When In (I4/mmm) is measured, the mean surface energy is 0.6 J/m². With MACE-MPA-0 (machine-learned potential), we obtain for the (110) surface of In (space group I4/mmm) (19.5 Å film) (remark: doubtful) a surface energy of 0.4 J/m². With r²SCAN, we obtain for the (110) face of CsCl-type LaHg (thickness t = 8.3 Å) (remark: doubtful: it includes the strain energy of another functional's geometry) a surface energy of 0.7 J/m².